Task: estimate the binary-encounter-Bethe (BEB) theory on Hartree-Fock orbitals with an ωB97M-V threshold result for gaseous GeCl3(O2CH) (name: trichloro(formato)germane) (remark: not checked against measurements).
Answer: total electron-impact ionization cross section at 12 eV 0.0552 Å² and total electron-impact ionization cross section at 15 eV 0.982 Å²